Computed values

According to HSE06, PtPbF6 (R-3, no. 148) (on the lattice of NiPbF6) has a calculated direct band gap of 4.618 eV. According to r2SCAN, MgPd5 (Cmmm, no. 65) (at 3 GPa) has an electronic density of states near the Fermi level (within about 0.2 eV) of 0.943 states/eV per atom. According to PET-OMAD-S (machine-learned potential), Zn3Se2Te (P3m1, no. 156) has a polycrystalline shear modulus in the Voigt-Reuss-Hill approximation of 25.94 GPa, a Hill-averaged Young's modulus of 67.54 GPa, an elastic tensor component C11 of 94.10 GPa, an elastic tensor component C12 of 43.16 GPa, an elastic tensor component C13 of 30.81 GPa and an elastic tensor component C33 of 113.6 GPa. At the PBEsol level, Ga2Al2N3P (Pmm2) shows an atomic volume of 12.8 Å³ per atom. At the r2SCAN level, Cr2Ir5Au (I4/mmm, no. 139) shows an atomic volume of 14.2 Å³ per atom. At the HSE06 level, KLi2AsS4 (I-42m) shows a lowest ω_opt(Γ) (< 0 if imaginary) of 85.58 cm⁻¹. At the PBEsol level, Cs2TiF6 (P-3m1) shows a lowest ω_opt(Γ) (< 0 if imaginary) of 50.96 cm⁻¹, an average high-frequency dielectric constant of 2.480, a mean long-wavelength refractive index of 1.575 and an optical anisotropy Δn (n_e − n_o) of -0.034. At the r2SCAN level, Ca2AgAuO4 (C2/m, no. 12) shows a polycrystalline shear modulus in the Voigt-Reuss-Hill approximation of 43.14 GPa, a Hill-averaged Young's modulus of 113.9 GPa, a Hill-averaged Poisson ratio of 0.320, a polycrystalline longitudinal elastic wave velocity v_l of 4.902 km/s and an isotropic aggregate V_S of 2.521 km/s. According to PET-MAD-S 1.6 (machine-learned potential), Pb3Sn2S5 (Immm, no. 71) has a formation energy per atom of -0.59 eV per atom. According to TM, MgNbAl4 (F-43m) has an atomic volume of 16.5 Å³ per atom. At the r2SCAN level, Cu4Zr2Se3S3 (Cm) (-4.5% biaxial strain in the (001) plane) shows an energy difference ΔE with respect to the unstrained lattice of 31.18 meV/atom and an average of the two in-plane principal stresses (tension taken as positive) of -5.897 GPa. According to PET-OMat-S (machine-learned potential), In4NPAs2 (I-4) has a polycrystalline shear modulus in the Voigt-Reuss-Hill approximation of 30.46 GPa, a Hill-averaged Young's modulus of 78.56 GPa, an elastic tensor component C11 of 90.38 GPa, an elastic tensor component C12 of 48.81 GPa, an elastic tensor component C13 of 48.79 GPa and an elastic tensor component C33 of 86.33 GPa. According to LDA, wurtzite CdSe (P63mc) has a calculated electronic band gap of 0.42 eV. When it is measured, the band gap is 1.7 eV (hexagonal). At the HSE06 level, AlGa2PO7 (Cm, no. 8) shows a calculated electronic band gap of 6.02 eV. According to PET-OMat-S (machine-learned potential), Nb5TiCN5 (P3m1, no. 156) (remark: without LO-TO splitting) has a highest phonon wavenumber at q = 0 (without LO–TO splitting) of 669 cm⁻¹. According to PBEsol, inverse spinel zinc orthostannate (Imma, no. 74) has a lowest ω_opt(Γ) (< 0 if imaginary) of 73.51 cm⁻¹, an average κ_L at 300 K of 12.29 W/(m K) and an average lattice thermal conductivity of the isotopically pure crystal at 300 K of 12.51 W/(m K).